GaAuSc4O in Cmcm, No. 63 by DFT-r2SCAN -> electrons per atom (filled shells, Ga 4p) 2.9, band centre from the Fermi level (filled shells, Ga 4p) -1.72 eV, electrons per atom (filled shells, O 2p) 4.9, band centre from the Fermi level (filled shells, O 2p) -6.58 eV
Zn5Au6Ni in Immm, No. 71 by DFT-r2SCAN -> electrons per atom (filled shells, Ni 3d) 9.0, band centre from the Fermi level (filled shells, Ni 3d) -1.07 eV, electrons per atom (filled shells, Au 5d) 9.8, band centre from the Fermi level (filled shells, Au 5d) -5.08 eV, electrons per atom (filled shells, Zn 3d) 10, band centre from the Fermi level (filled shells, Zn 3d) -7.90 eV
Pt7ZnSi2 in I4/mmm by DFT-r2SCAN -> electrons per atom (filled shells, Pt 5d) 9.1, band centre from the Fermi level (filled shells, Pt 5d) -3.63 eV, electrons per atom (filled shells, Zn 3d) 10, band centre from the Fermi level (filled shells, Zn 3d) -7.03 eV, electrons per atom (filled shells, Si 3p) 2.8, band centre from the Fermi level (filled shells, Si 3p) -5.48 eV
Pu2PbTl3S6 in C2/m, No. 12 by r2SCAN+rVV10 -> electrons per atom (filled shells, Pu 6d) 2.2, electrons per atom (filled shells, Pu 5f) 5.1, band centre from the Fermi level (filled shells, Pu 5f) -1.43 eV, electrons per atom (filled shells, S 3p) 4.5, band centre from the Fermi level (filled shells, S 3p) -2.79 eV
Al20Ti2La in Fd-3m, No. 227 by DFT-r2SCAN -> electrons per atom (filled shells, Al 3p) 2.1, band centre from the Fermi level (filled shells, Al 3p) -4.04 eV
BaAgAsS3 in C2/m by r2SCAN+rVV10 -> electrons per atom (filled shells, Ag 4d) 9.8, band centre from the valence band top (filled shells, Ag 4d) -3.24 eV, electrons per atom (filled shells, Ba 5p) 6.0, band centre from the valence band top (filled shells, Ba 5p) -12.84 eV, electrons per atom (filled shells, As 4s) 1.7, band centre from the valence band top (filled shells, As 4s) -10.88 eV
Sc3Bi2Se in Fddd by DFT-r2SCAN -> electrons per atom (filled shells, Se 4p) 4.8, band centre from the Fermi level (filled shells, Se 4p) -5.04 eV
SnAg in Cmcm, No. 63 by DFT-r2SCAN -> electrons per atom (filled shells, Ag 4d) 9.8, band centre from the Fermi level (filled shells, Ag 4d) -5.35 eV, electrons per atom (filled shells, Sn 5s) 1.8, band centre from the Fermi level (filled shells, Sn 5s) -6.92 eV, electrons per atom (filled shells, Sn 5p) 2.6, band centre from the Fermi level (filled shells, Sn 5p) -3.16 eV
Al2PtTi3N in Fd-3m, No. 227 by DFT-r2SCAN -> electrons per atom (filled shells, N 2p) 4.1, band centre from the Fermi level (filled shells, N 2p) -4.98 eV
MnLaF7 in P2_1/c, No. 14 by r2SCAN+U -> electrons per atom (filled shells, F 2p) 5.5, band centre from the valence band top (filled shells, F 2p) -1.59 eV
BiLaO3 in R3c, No. 161 by DFT-r2SCAN -> electrons per atom (filled shells, La 5d) 1.2, band centre from the valence band top (filled shells, La 5d) -2.42 eV, electrons per atom (filled shells, La 4f) 0.2, band centre from the valence band top (filled shells, La 4f) -1.53 eV, electrons per atom (filled shells, Bi 6s) 1.7, band centre from the valence band top (filled shells, Bi 6s) -7.94 eV
C6H5Cl2NaO4S in P21/c by r2SCAN+rVV10 -> electrons per atom (filled shells, S 3p) 1.5, band centre from the valence band top (filled shells, S 3p) -6.65 eV, electrons per atom (filled shells, Cl 3p) 5.0, band centre from the valence band top (filled shells, Cl 3p) -2.86 eV
Hf3N in P6322 by DFT-r2SCAN -> electrons per atom (filled shells, Hf 5d) 2.8, band centre from the Fermi level (filled shells, Hf 5d) -1.98 eV, electrons per atom (filled shells, N 2p) 4.1, band centre from the Fermi level (filled shells, N 2p) -5.16 eV
TlRb3As2 in Ibam, No. 72 by r2SCAN+rVV10 -> electrons per atom (filled shells, Rb 4p) 6.0, band centre from the valence band top (filled shells, Rb 4p) -11.98 eV, electrons per atom (filled shells, Tl 6s) 1.3, band centre from the valence band top (filled shells, Tl 6s) -5.93 eV, electrons per atom (filled shells, Tl 6p) 1.8, electrons per atom (filled shells, As 4s) 1.7
ZnIrSc2 in P4/mmm, No. 123 by DFT-r2SCAN -> electrons per atom (filled shells, Sc 3d) 2.0, band centre from the Fermi level (filled shells, Sc 3d) -2.35 eV, electrons per atom (filled shells, Ir 5d) 8.1, band centre from the Fermi level (filled shells, Ir 5d) -3.19 eV, electrons per atom (filled shells, Zn 3d) 9.9, band centre from the Fermi level (filled shells, Zn 3d) -7.29 eV
MgSc4Y in P4/mmm, No. 123 by DFT-r2SCAN -> electrons per atom (filled shells, Y 4d) 2.2, band centre from the Fermi level (filled shells, Y 4d) -1.10 eV, electrons per atom (filled shells, Sc 3d) 1.9, band centre from the Fermi level (filled shells, Sc 3d) -0.84 eV
ordered HfTa0.5Nb0.5C2 in P2/m, No. 10 by DFT-r2SCAN -> electrons per atom (filled shells, Hf 5d) 2.8, electrons per atom (filled shells, Ta 5d) 3.6, electrons per atom (filled shells, Nb 4d) 3.8, electrons per atom (filled shells, C 2p) 3.3, band centre from the Fermi level (filled shells, C 2p) -4.03 eV
YTiZn4 in F-43m by DFT-r2SCAN -> electrons per atom (filled shells, Y 4d) 2.9, band centre from the Fermi level (filled shells, Y 4d) -1.81 eV, electrons per atom (filled shells, Ti 3d) 3.0, band centre from the Fermi level (filled shells, Ti 3d) -0.77 eV, electrons per atom (filled shells, Zn 3d) 10, band centre from the Fermi level (filled shells, Zn 3d) -7.32 eV
RhNi2Ti3 in P4/mmm, No. 123 by DFT-r2SCAN -> electrons per atom (filled shells, Ti 3d) 2.9, band centre from the Fermi level (filled shells, Ti 3d) -2.44 eV, electrons per atom (filled shells, Ni 3d) 8.8, band centre from the Fermi level (filled shells, Ni 3d) -2.51 eV, electrons per atom (filled shells, Rh 4d) 8.3, band centre from the Fermi level (filled shells, Rh 4d) -3.70 eV
CuK2CsF6 in P2_1/c, No. 14 by DFT-r2SCAN -> electrons per atom (filled shells, F 2p) 5.7, band centre from the valence band top (filled shells, F 2p) -1.59 eV
ordered Ta0.5Nb0.5W2Mo in P-4m2, No. 115 by DFT-r2SCAN -> electrons per atom (filled shells, Mo 4d) 5.3, band centre from the Fermi level (filled shells, Mo 4d) -2.51 eV
PbCH5SBr3 in Pm, No. 6 by DFT-r2SCAN -> electrons per atom (filled shells, S 3p) 3.8, electrons per atom (filled shells, Br 4p) 5.5, band centre from the valence band top (filled shells, Br 4p) -2.03 eV
VNdGe3 in P6_3/mmc, No. 194 by DFT-r2SCAN -> electrons per atom (filled shells, Ge 4p) 2.8, band centre from the Fermi level (filled shells, Ge 4p) -3.18 eV
Ca2Ni4RhAs3 in P-4m2 by DFT-r2SCAN -> electrons per atom (filled shells, Ni 3d) 8.9, band centre from the Fermi level (filled shells, Ni 3d) -2.11 eV, electrons per atom (filled shells, Rh 4d) 8.5, band centre from the Fermi level (filled shells, Rh 4d) -2.58 eV, electrons per atom (filled shells, As 4s) 1.7, band centre from the Fermi level (filled shells, As 4s) -12.02 eV
Ba6Pd2Pt in Pnnm by DFT-r2SCAN -> electrons per atom (filled shells, Ba 5p) 6.0, band centre from the Fermi level (filled shells, Ba 5p) -14.20 eV, electrons per atom (filled shells, Pd 4d) 9.7, band centre from the Fermi level (filled shells, Pd 4d) -2.75 eV, electrons per atom (filled shells, Pt 5d) 9.5, band centre from the Fermi level (filled shells, Pt 5d) -2.97 eV
La5AgBi3 in P63/mcm by r2SCAN+rVV10 -> electrons per atom (filled shells, La 5d) 2.2, band centre from the Fermi level (filled shells, La 5d) -1.75 eV, electrons per atom (filled shells, La 4f) 0.1, band centre from the Fermi level (filled shells, La 4f) -1.60 eV, electrons per atom (filled shells, Ag 4d) 9.7, band centre from the Fermi level (filled shells, Ag 4d) -5.37 eV
Sn3Ba2Sb in Fmmm, No. 69 by DFT-r2SCAN -> electrons per atom (filled shells, Ba 5p) 6.0, band centre from the Fermi level (filled shells, Ba 5p) -14.13 eV, electrons per atom (filled shells, Sn 5s) 1.6, band centre from the Fermi level (filled shells, Sn 5s) -7.03 eV, electrons per atom (filled shells, Sn 5p) 3.0, band centre from the Fermi level (filled shells, Sn 5p) -2.40 eV
La2(SeO4)3 (lanthanum(III) selenate) in C2/c, No. 15 by DFT-r2SCAN -> electrons per atom (filled shells, La 5d) 1.0, band centre from the valence band top (filled shells, La 5d) -3.11 eV, electrons per atom (filled shells, La 4f) 0.2, band centre from the valence band top (filled shells, La 4f) -1.86 eV, electrons per atom (filled shells, Se 4p) 1.4, band centre from the valence band top (filled shells, Se 4p) -5.11 eV
ScAl2 in P63/mmc by DFT-r2SCAN -> electrons per atom (filled shells, Sc 3d) 1.9, band centre from the Fermi level (filled shells, Sc 3d) -1.47 eV, electrons per atom (filled shells, Al 3p) 2.4, band centre from the Fermi level (filled shells, Al 3p) -3.47 eV
SnPtY2 in P2_1/m, No. 11 by DFT-r2SCAN -> electrons per atom (filled shells, Sn 5p) 3.3, band centre from the Fermi level (filled shells, Sn 5p) -2.20 eV
InLaCa in P6_3/mmc, No. 194 by DFT-r2SCAN -> electrons per atom (filled shells, In 5p) 2.7, band centre from the Fermi level (filled shells, In 5p) -1.20 eV
GaZn2Sc2 in Cmmm, No. 65 by DFT-r2SCAN -> electrons per atom (filled shells, Ga 4p) 2.8, band centre from the Fermi level (filled shells, Ga 4p) -2.44 eV